Computed values

Ga2InAs3 (space group No. 156) by r²SCAN+D3(BJ)-ATM+SOC => calculated bandgap energy 0.25 eV
KZrO3 (space group No. 12) by HSE06 (remark: doubtful: two programs disagree under PBEsol) => calculated bandgap energy 4.88 eV
K2NiF4-type Rb2ZnF4 (space group I4/mmm) by HSE06 => calculated bandgap energy 6.73 eV
CsRbCdZrO4 (space group I-4) by PBEsol => calculated bandgap energy 2.83 eV